Simulation summary

r²SCAN+U predicts that tetragonal Sr2MnCrO6 [No. 123] has a N_4d(E_F) of Sr in states/(eV·Sr atom) of 0.043, a N_3d(E_F) of Mn in states/(eV·Mn atom) of 0.012, a N_3d(E_F) of Cr in states/(eV·Cr atom) of 1.18 and a N_2p(E_F) of O in states/(eV·O atom) of 0.20.

r²SCAN+rVV10 predicts that LiInZrBr6 [P-31c] has an average net Bader charge per Li atom of 0.91 e, an average net Bader charge per In atom of 0.80 e, an average net Bader charge per Zr atom of 2.27 e and an average net Bader charge per Br atom of -0.66 e.

DFT (r2SCAN) predicts that orthorhombic LaYNiIr [No. 38] (remark: metallic, and in good metals electrons carry most of the heat) has a K/G of 3.10, a speed of sound (longitudinal) of 3.63 km/s, a transverse sound velocity of 1.73 km/s, an average sound velocity of 1.94 km/s, a Debye temperature θ_D of 206 K and a minimum phonon thermal conductivity of 0.50 W/m-K.

DFT (r2SCAN) predicts that cubic YbBe13 [No. 226] has a zz component of the Yb electric-field-gradient tensor in its principal axis system of 0.00 ×10²¹ V/m².

r²SCAN shifted to the HSE06 gap gives hexagonal Bi3(TeO6)(BO3) [No. 173] an ordinary refractive index at 589 nm of 2.20 and a real part of the refractive index for E ∥ c at 589 nm of 2.22.

DFT (r2SCAN) predicts that tetragonal Sr2MgAu3Ge4 [No. 115] has a N_4d(E_F) of Sr in states/(eV·Sr atom) of 0.24, a N_5d(E_F) of Au in states/(eV·Au atom) of 0.12, a N_4s(E_F) of Ge in states/(eV·Ge atom) of 0.051 and a N_4p(E_F) of Ge in states/(eV·Ge atom) of 0.49.

r²SCAN+rVV10 gives triclinic MnCl3F4 [No. 2] an E_form of -1.68 eV atom⁻¹.

DFT (r2SCAN) gives monoclinic Ta6Nb3Te2S3 [No. 11] a volume of 19.1 Å³/atom.

r²SCAN+U gives triclinic Mn3OF5 [No. 2] an average Bader volume of Mn of 9.3 Å^3, an average Bader volume of O of 14.4 Å^3 and an average Bader volume of F of 13.7 Å^3.

DFT (r2SCAN) predicts that orthorhombic Hf3Zr2In3 [No. 47] has a zz component of the Zr electric-field-gradient tensor in its principal axis system of -4.19 ×10²¹ V/m², an EFG asymmetry parameter η at the Zr site of 0.20, a magnitude of the Zr quadrupole coupling constant of 17.8 MHz and a max. NQR freq. (Zr) of 5.31 MHz.

DFT (r2SCAN) predicts that NbNiGa [P63/mmc] has a N_4d(E_F) of Nb in states/(eV·Nb atom) of 1.20, a N_3d(E_F) of Ni in states/(eV·Ni atom) of 0.78, a N_4s(E_F) of Ga in states/(eV·Ga atom) of 0.033 and a N_4p(E_F) of Ga in states/(eV·Ga atom) of 0.29.

r²SCAN+rVV10 gives trigonal RbKNiH6 [No. 156] an average electron effective mass of 1.10 m0.

DFT (r2SCAN) predicts that cubic Fe2MnGe [No. 216] has a volume of 12.6 Å³/atom.

r²SCAN+U predicts that V3O5F [P2/m] has an average electron effective mass of 3.50 m0.

DFT (r2SCAN) gives orthorhombic Sr2PtO3 [No. 71] an electron effective mass m_e* along the b direction of 0.14 m0 and an electron effective mass m_e* along the a direction of 8.4 m0.

DFT (r2SCAN) predicts that monoclinic CuAg5 [No. 8] has a Cu–Ag nearest-neighbor distance of 2.74 angstrom and a distance between nearest silver atoms of 2.79 angstrom.

DFT (r2SCAN) gives rhombohedral Ba4HfIr3O12 [No. 166] a resistivity–mean free path product along the worst axis of 81.9 ×10⁻¹⁶ Ω m² and a spin polarization P of the electric current of -63 %.

r²SCAN+U gives trigonal NaNiRhCl6 [No. 163] an average spin moment per Ni atom including induced moments of 2 μ_B.

r²SCAN+rVV10 predicts that monoclinic Rb6AuI3Cl2 [No. 12] has a Rb–Cl nearest-neighbor distance of 3.32 angstrom, a Rb–Au nearest-neighbor distance of 3.42 angstrom and a Rb–I nearest-neighbor distance of 3.56 angstrom.

DFT (r2SCAN) predicts that hexagonal Fe2Ni7 [No. 189] has a slope of ln(magnetic moment) vs. ln(volume) of 0.63 and a bulk modulus of 206 GPa.

DFT (r2SCAN) predicts that tetragonal Pt3CuAl2 [No. 123] has a bulk modulus K of 205 GPa.

DFT (r2SCAN) predicts that monoclinic YWB3 [No. 11] has a ⟨ε_2^inter⟩ (800–2500 nm) of 31.

DFT (r2SCAN) predicts that Ba4Bi3ScO12 [Im-3m] has a 3d orbital population per Sc atom (occupied states) of 1.2, a centre of gravity of the occupied Sc 3d states with respect to the Fermi energy of -3.46 eV, a 2p orbital population per O atom (occupied states) of 5.1 and a centre of gravity of the occupied O 2p states with respect to the Fermi energy of -3.18 eV.

DFT (r2SCAN) gives Co3VSe2S2 [Cmm2] a bandgap pressure coefficient α_P of -33.6 meV/GPa, a computed change in band gap per unit volumetric strain of 1.36 eV, a computed direct-gap volume deformation potential a_V of 1.35 eV, a slope of ln(magnetic moment) vs. ln(volume) of 0.48 and a bulk modulus of 40.3 GPa.